Calculated properties

- monoclinic Al₂CuNi (space group Cm, no. 8), iron-for-copper substitution (Fe(Cu)), dopant: Fe, 25%: DFT-r2SCAN density of states N(E) averaged over approximately EF ± 0.4 eV 0.297 states/eV per atom, spin polarisation near the Fermi level -16.52 %, total spin moment ms of the cell 1.72 μ_B, largest local spin magnetic moment μ_spin 1.944 μ_B
- (101)-oriented tetragonal Co₂B surface (space group I4/mcm, no. 140), thickness t = 4.8 Å: DFT-PBE WF 4.50 eV